- In2SnTe2S3 (P1, triclinic): GGA-PBEsol electron band mass 0.21 m₀
- Na4BrCl3 (Amm2, orthorhombic): HSE electron band mass 0.48 m₀
- Li4SrAs2 (R-3m): GGA-PBEsol electron band mass 0.37 m₀
- LaAuS2 (C2/m, monoclinic): LDA electron band mass 0.37 m₀
- MgZnSc4O8 (R3m, rhombohedral): GGA-PBEsol electron band mass 1.03 m₀
- CaMg2S3 (Immm, orthorhombic): r²SCAN electron band mass 0.46 m₀
- ScGaO3 (R32, rhombohedral): HSE electron band mass 0.44 m₀
- Mg2SrS3 (P-3m1, trigonal): GGA-PBEsol electron band mass 0.45 m₀
- Rb2Mg2PAs (P4mm, tetragonal): GGA-PBEsol electron band mass 0.15 m₀
- ScYAl2N4 (P2/m, monoclinic): mBJ electron band mass 0.45 m₀
- Zn2As3Br (C2/c, monoclinic): r2SCAN+D3(BJ)-ATM electron band mass 0.29 m₀
- IrAlF6 (R-3, rhombohedral): r²SCAN electron band mass 3.56 m₀
- Ti2SnS6 (P-3m1, trigonal): LAK electron band mass 0.87 m₀
- Ca3SeC3 (P-6m2, hexagonal): HLE17 (remark: doubtful) electron band mass 1.62 m₀
- MgZn4Se5 (R3m, rhombohedral): SCAN+rVV10 electron band mass 0.13 m₀
- AgScGeO4 (I-4, tetragonal): GGA-PBEsol electron band mass 0.55 m₀
- AgAlO2 (P63/mmc): GGA-PBEsol electron band mass 0.50 m₀
- LiHfRhPb (F-43m, cubic): r²SCAN (remark: doubtful) electron band mass 2.20 m₀
- KSrCO3F (P-6m2): GGA-PBEsol electron band mass 0.60 m₀
- BaSrMg2SeS3 (Pmm2, orthorhombic): WC electron band mass 0.47 m₀
- ScAl5N6 (P3m1): TM electron band mass 1.09 m₀
- NaLi3Be2Te4 (Cm, monoclinic): GGA-PBEsol electron band mass 0.74 m₀
- CaYAsS (R3m, rhombohedral): r²SCAN electron band mass 0.31 m₀
- Li4TiSnN4 (C2/m, monoclinic): TASK (remark: doubtful) electron band mass 0.82 m₀
- Ga3Al4As7 (R3m): OFR2 electron band mass 0.08 m₀
- RbK2Cu3AsP (R3m, rhombohedral): r²SCAN (remark: doubtful) electron band mass 0.41 m₀
- Au2SnS2Se (Cmc21, orthorhombic): EV93 electron band mass 0.55 m₀
- CdZn3O4 (R-3m): PBEsol+U electron band mass 0.16 m₀
- Ga2B2N3As (Cm, monoclinic): TASK electron band mass 0.28 m₀
- CsRb3Sb2F10 (Amm2): GGA-PBEsol electron band mass 1.16 m₀
- Pb6SSe3Te2 (Pmm2, orthorhombic): r²SCAN (remark: doubtful) electron band mass 0.17 m₀
- NaAg3TiS4 (P-43m): TASK electron band mass 2.41 m₀